Calculated properties

According to DFT (PBEsol), a sheet of Nb2S2TeSe has a mean distance to the nearest neighbour of 2.526 Å, a height between the outermost atoms of 3.867 Å, a lattice constant a of 6.780 Å, a lattice constant b of 11.83 Å, a mean distance from Se to its 3 nearest neighbours of 2.586 Å and a mean distance from Te to its 3 nearest neighbours of 2.803 Å.
At the PBE+D3(BJ) level, a 2D slab of HfZrSnSe6 (Cm) (2 layers) shows a mean distance to the nearest neighbour of 2.660 Å, a height between the outermost atoms of 9.489 Å and a mean spacing of the layers of 6.132 Å.